Calculated properties

At the HSE06 level, TiTaNb2 [F-43m] (lattice parameters set to TiTaW2 values) shows a calculated bandgap energy of 0.00 eV.

At the r²SCAN level, Ga7P3As3Sb [R3m] shows a formation energy per atom of -0.42 eV per atom.

At the GGA-PBEsol level, Ba3TiSn2O9 [P-3m1] shows a C44 of 99.90 GPa, an isotropic Poisson ratio (VRH) of 0.240, a speed of sound (longitudinal, polycrystalline) of 6.544 km/s, a shear sound speed (polycrystalline) of 3.826 km/s and a θD from the mean sound velocity of 530.7 K.

According to SevenNet-l3i5+D3(BJ) (machine-learned potential), RbTaOBr4 [C2] has a compression modulus of 18 GPa.

According to r²SCAN, Ti2Nb4CN5 [P3m1] has a net magnetic moment μ of 0.13 μ_B/atom.

According to PET-MAD-S 1.6 (machine-learned potential), SrLaPd2P2 [P-3m1] has a formation energy per atom of -1.31 eV per atom.

At the vdW-DF-C09 level, InGaSe2 [R-3m] shows a formation energy per atom of -0.47 eV per atom.

According to vdW-DF, ordered CoIrSb2Te0.5Se1.5 [P1] (remark: doubtful: it includes the strain energy of another functional's geometry) has an enthalpy of mixing ΔH_mix from the R3 end members Ir4Sb4TeSe3 and Co4Sb4TeSe3 of 1.226 meV per atom.